Ca4FeAl5Si6O24(OH)2 (space group Pm) | r²SCAN+U | frequency of the lowest Γ-point optical mode: 66 cm⁻¹
BaSrLuBiO6 (space group F-43m) | DFT-r2SCAN | heat of formation: -2.63 eV atom⁻¹
Hf2BC (space group Cmcm) | DFT-r2SCAN | total magnetic moment per atom: 0.00 μ_B/atom
Li2Mg3Si2 (space group R3m) | DFT-HSE06 | volume per atom: 18.2 A^3/atom
Y3Cu2Ga9 (space group Immm) | r²SCAN, for the best-conducting or the mean polarisation (remark: above a zero of ε1 at 1.07 eV that is too damped to count) | energy of the first plasmon for the polarisation of highest conductivity or averaged over polarisations: 14.48 eV
HgGaSbTe (space group R3m) | r²SCAN+rVV10 | MFP below which phonons contribute 50% of κ_lat at 300 K (r²SCAN, BTE): 14.2 nm | τ_4ph⁻¹/τ_tot⁻¹ for heat-carrying modes (r2SCAN-BTE, T = 300 K): 29.8 % | lattice thermal conductivity relative to bulk for a grain size of 50 nm at 300 K (dispersion-corrected r2SCAN): 68.4 %
Mg5Al2Te8 (space group I-4m2) | DFT-HSE06 | calculated smallest direct gap: 2.28 eV | mass per unit volume: 3.99 g/cc | signed distance to the hull of all other phases (positive above): 27 meV atom⁻¹
MgBeSi2P4 (space group I-4) | DFT-r2SCAN | aa component of the lattice thermal conductivity tensor at 300 K (BTE with r2SCAN force constants): 35.92 W/(m·K) | lattice thermal conductivity along the b axis at 300 K (BTE, r2SCAN): 35.92 W/(m·K) | r2SCAN BTE lattice thermal conductivity along c at 300 K: 37.24 W/(m·K) | MFP below which phonons contribute 50% of κ_lat at 300 K (r²SCAN, BTE): 204.4 nm | isotropic average of the lattice thermal conductivity tensor at 300 K without isotopic disorder (phonon Boltzmann equation, r2SCAN meta-GGA): 37.36 W/(m·K) | τ_4ph⁻¹/τ_tot⁻¹ for heat-carrying modes (r2SCAN-BTE, T = 300 K): 6.0 %
ordered Mg0.2Hg0.8Te (space group I-4m2) | r²SCAN+rVV10 | mass per unit volume: 7.06 g/cc | signed distance to the hull of all other phases (positive above): 7 meV atom⁻¹ | cohesive energy: 2.06 eV atom⁻¹
TmMoO4 (space group C2/c) | DFT-r2SCAN (remark: 4f moments left out) | total magnetic moment per atom: 0.00 μ_B/atom
TlPd2Se3 (space group P-3m1) | DFT-r2SCAN | volume per atom: 23.6 A^3/atom
ScZr2N3 (space group Immm) | Meep, on r²SCAN | wire-grid PER at 248 nm: 29.0 dB | wire-grid polarizer transmittance at 248 nm: 46 %
AsTeSe2 (space group P1), (0 0 1) facet | DFT-r2SCAN (remark: perhaps lowered by a distortion) | specific surface energy: 0.10 J/m²
CdS (space group P63mc), temperature: 300, mass of: Cd, mass: 65.4 | Boltzmann equation in the hybrid HSE06, with Cd's mass set to 65.4 | coherence fraction κ_C/κ_L at 300 K (HSE06 phonon BTE, one element's mass changed): 2.94 % | 4ph share of the total scattering rate of heat-carrying phonons at 300 K (HSE06 phonon BTE, mass substitution on one element): 30.3 % | MFP above which phonons carry half of the heat at 300 K (HSE06 Boltzmann transport, mass of one element altered): 185.9 nm | HSE06 phonon BTE thermal conductivity in the a direction at 300 K with a modified mass for one atomic species: 15.35 W/(m·K) | κ_L along b at 300 K (BTE, HSE06, one element's mass modified): 15.35 W/(m·K) | c-axis κ_L at 300 K (HSE06, phonon BTE, one element's mass modified): 12.21 W/(m·K)
GaAlAsP (space group R3m), temperature: 600, bands: hse06, carriers: holes, doping: 19 | r²SCAN's bands fitted to HSE06's (with spin-orbit coupling) | band-gap energy of the bands employed, from HSE06 with spin-orbit coupling (SOC): 1.83 eV
YScAl (space group Cmcm) | DFT-r2SCAN | volume per atom: 24.1 A^3/atom